DFT results

| Crystal | Case | Theory | Remark | Energetically favored charge state with the Fermi level at the top of the valence band of amorphous Si$_{3}$N$_{4}$ [e] | Thermodynamically stable charge state for E$_{F}$ at the a-Si$_{3}$N$_{4}$ CBM [e] |
|---|---|---|---|---|---|
| V_N near the interface of SiO$_{2}$ and Si$_{3}$N$_{4}$, with SiO$_{2}$ on top | 0.7 Å into the amorphous Si3N4 from interface 1 | HISS | one site in one model; shallow levels aren't counted; the defect moves or rebonds away from this site | 1 | -1 |